Formula & Case & Method & Remark & IR intensity per cell with the field normal to the surface [km/mol] \\
\hline
(101) surface of α-cristobalite SiO$_{2}$ with 4.9 NH$_{2}$ groups per nm² & band of the antisymmetric Hf-Cl stretch of Cl bonded to Hf (mixed with the symmetric Hf-N stretch of NH2 bonded to Hf and Si; one mode per cell) at the reacting site after the step N-H* + HfCl4 → N-HfCl3* + HCl, 1.6 nm² surface cell & rev-vdW-DF2 & not checked against measurements; one of several forms of this termination; the product may have lower forms; less sure, as it couples to atoms that were held & 11 \\